crystal; case; functional; mean Au–O_carboxyl distance [Å]; average gold–water bond length [Å]; number of solute–H···OH₂ hydrogen bonds to the outer waters; number of H-bonds accepted from outer-shell waters
[Au(C2H3O2)2(H2O)2]⁺ cation in water; "square planar, singlet, ligand bound by 2 carboxyl O; ligand, in any protonation state: acetate"; B3LYP-D4/C-PCM with 12 explicit outer waters; 2.013; 2.016; 2; 3